Simulation summary

r²SCAN predicts that the TaW (100) surface (space group Cmmm) (film 6.5 angstroms in thickness) has a vacuum work function of 4.0 eV.
MACE-MPA-0 (machine-learned potential) gives Al₆WO₁₂ (space group R3̄) an elastic stiffness coefficient c44 of 134.9 GPa, a highest zone-center phonon frequency of the computed cell of 843.9 1/cm, a polycrystalline Poisson's ratio ν (Hill average) of 0.286, a longitudinal wave velocity of the polycrystalline aggregate of 8.360 km s⁻¹, an aggregate shear-wave velocity VS of 4.576 km s⁻¹ and a θD^el of 721.3 K.